Computed values

Q: What does PBE0 give for a defect pair of Ga on the Zr site and Ge on the Zr site in monoclinic ZrO$_2$ (P2$_1$/c, No. 14)?
A: The transition level above valence band (0/-1) is 1.26 eV and the transition level above valence band (-1/-3) is 4.27 eV.

Task: estimate the DD-RSH-CAM result for molybdenum on the tantalum site in cubic BaF7Ta (Pa-3).
Answer: transition level above valence band (+1/0) 5.62 eV, transition level below conduction band (+1/0) 6.09 eV, transition level above valence band (0/-1) 7.13 eV and transition level below conduction band (0/-1) 4.58 eV

Q: What does DFT-r2SCAN give for a defect pair of F on the O site and Y on the Ti site in anatase TiO$_2$ (I4$_1$/amd, No. 141)?
A: The transition level above valence band (+1/0) is 0.16 eV.

Q: What does r2SCAN+rVV10 with HSE06 band edges give for F on Se's site in CdSe (P63mc) (site 2b at 1/3 2/3 0.44)?
A: The transition level above valence band (+1/0) is 1.54 eV and the transition level below conduction band (+1/0) is 0.02 eV.